Computed values

[HSE06+D3(BJ)] SnTiSSe3 in P3m1: theoretical Eg (direct) = 0.835 eV
[r²SCAN] intermetallic MgHfFe4 in #216: lowest q = 0 optical phonon frequency ν_opt (minus sign if imaginary) = 107.0 cm-1
[SevenNet-l3i5 (machine-learned potential)] intermetallic HfPtZn in #63: bulk modulus B0 = 140 GPa
[r²SCAN] BaSrZrNbO6 in F-43m: E_form = -3.3 eV/atom
[r²SCAN+D3(BJ)] Hf2V3Pt in R-3m, +0.75% uniaxial strain along [0001]: cell volume per atom = 16 Å³ per atom
[MACE-MPA-0+D3(BJ) (machine-learned potential)] BaSrTaNbO7 in #1 (remark: doubtful: it relaxed to a cell whose proportions differ from the given one's by over 8%): transverse elastic wave velocity in the polycrystal = 2.010 km s⁻¹, θD from the mean sound velocity = 250.1 K
[HSE] Sr5TeSe4 in #139, pressure: 1 GPa (remark: without LO-TO splitting): top zone-centre optical mode = 183 cm-1
[GGA-PBEsol] Ga3Al2N3As2 in R3m: lowest q = 0 optical phonon frequency ν_opt (minus sign if imaginary) = 46.26 cm-1
[GGA-PBEsol] In2BiSe (indium bismuth selenide) in #166, using the In2BiTe cell parameters (remark: without LO-TO splitting): top zone-centre optical mode = 101 cm-1
[r²SCAN] La3Lu3Bi2O6 (lanthanum lutetium bismuth oxide) in #8: orientationally averaged effective hole mass (harmonic average) = 0.325 mₑ, Γ-point frequency of the computational cell's topmost phonon branch = 502.4 cm-1, energy of mixing ΔE_mix (reference states: La3BiO3 and Lu3BiO3, both in space group C2/m) = 38.85 meV/atom
[r²SCAN+rVV10] Mg2Cd3Se5 (magnesium cadmium selenide) in #160: theoretical bandgap energy = 1.6 eV
[SCAN] Ba3Mg2As4 (barium magnesium arsenide) in #12, pressure: 4.5 GPa: theoretical bandgap energy = 0.0 eV
[GGA-PBEsol] intermetallic Au2In3Ag in #160: bulk modulus B0 = 83 GPa
[GGA-PBEsol] Al6As5Sb in #156: effective mass of electrons = 0.32 mₑ
[HSE] chalcopyrite CuInS2 in #122: theoretical Eg (direct) = 1.250 eV; vs observed: band gap 1.5 eV (chalcopyrite, 298 K)
[r²SCAN] NaH (sodium hydride) in #194: static dielectric constant ε0 = 9
[r²SCAN] SrCaAu2Zn in Imm2, -1% uniaxial strain along [001] (remark: without LO-TO splitting): top zone-centre optical mode = 167 cm-1
[r²SCAN] intermetallic Zr2In in #194: lattice parameter a = 5.061 Å, lattice parameter c = 6.051 Å, crystallographic density Dx = 7.355 g/cm3, average nearest-neighbour interatomic distance = 2.957 Å
[GGA-PBEsol] intermetallic PtNi7 in #225: electronic density of states near the Fermi level (within about 0.2 eV) = 1.585 states/eV per atom, spin polarization near the Fermi level = -75.79 %, highest spin moment of any atom = 0.774 μB
[BEEF-vdW] intermetallic Ag4Zn in #71: lowest q = 0 optical phonon frequency ν_opt (minus sign if imaginary) = 38.69 cm-1
[LDA] CdSn3O4 in Pmm2: E_form = -1.2 eV/atom
[PET-OMAD-S (machine-learned potential)] intermetallic Sc3GaPb in #221 (remark: without LO-TO splitting): top zone-centre optical mode = 351 cm-1
[GGA-PBEsol] HfNb3Si2C6 in #156: electronic density of states near the Fermi level (within about 0.4 eV) = 0.400 states/eV per atom, Hill-averaged shear modulus GH = 66.02 GPa, VRH-averaged elastic modulus E = 177.8 GPa, C11 = 319.6 GPa, C12 = 120.3 GPa, C13 = 132.3 GPa
[GGA-PBEsol] In2TeS5 in #1 (remark: doubtful): orientationally averaged effective hole mass (harmonic average) = 1.819 mₑ
[HSE] SrMgMnPt2 in I-4m2 (remark: not the ground state): theoretical bandgap energy = 0.0 eV
[r²SCAN] GaAlSb2 (gallium aluminum antimonide) in #11: effective mass of electrons = 0.20 mₑ
[PET-MAD-S 1.6 (machine-learned potential)] NbVN2 (niobium vanadium nitride) in #25, 3:3 superlattice: cell volume per atom = 10 Å³ per atom
[MS0] intermetallic Sc2Sn in #194: electronic density of states near the Fermi level (within about 0.2 eV) = 1.420 states/eV per atom
[HSE] Na2ScPS4 in #10: E_form = -1.2 eV/atom
[vdW-DF] LiLu2TaO6 (lithium lutetium tantalum oxide) in #14 (remark: doubtful: it includes the strain energy of another functional's geometry): E_form = -3.3 eV/atom
[LDA] intermetallic ZrPtIn5 in #123: E_form = -0.3 eV/atom
[HSE] intermetallic Pd2Ga3 in #164: lowest q = 0 optical phonon frequency ν_opt (minus sign if imaginary) = 96.92 cm-1